Calculated properties

Q: What does MS2 give for SiS2(001) (space group Pa-3, #205) (11.4 Å film) (remark: doubtful: the cells may differ in a second way, such as a distortion that only some of them made, so their differences needn't come from the stated change)?
A: The electron affinity is 3.32 eV.

Task: estimate the EAM (force field) result for AuCu5 (space group P2/m, #10).
Answer: average volume per atom 12.5 Å^3/atom

Task: estimate the SevenNet-l3i5 (machine-learned potential) result for orthorhombic MgSiN2(100) (space group Pna21, #33) (8.0 Å film).
Answer: surface energy σ 1.89 J/m^2

Task: estimate the r²SCAN result for a (0001) film of Zr (about 8 Å thick, with Ta for the outermost Zr).
Answer: calculated VBM–CBM gap 0.00 eV

Q: What does PBEsol give for Bi4PO4Cl (space group C2/m)?
A: The calculated VBM–CBM gap is 0.25 eV.

Task: estimate the PET-OMat-S (machine-learned potential) result for Ni4GeSi3 (space group Pm, #6).
Answer: average volume per atom 12.5 Å^3/atom

Q: What does PBE give for a 2D sheet of 3R-MoS2 (2 layers)?
A: The calculated E_g (direct) is 1.702 eV.

Q: What does PBEsol give for CuZn (space group R-3m)?
A: The a-axis lattice constant is 2.620 Å, the unit-cell parameter c is 12.47 Å, the ρ_calc is 8.665 g/cm3, the mean NN distance is 2.571 Å and the minimum distance between any two atoms is 2.571 Å.
Experimentally, CuZn (zhanghengite, Pm-3m) has a density of 8.32 g/cm³ (calculated from X-ray cell).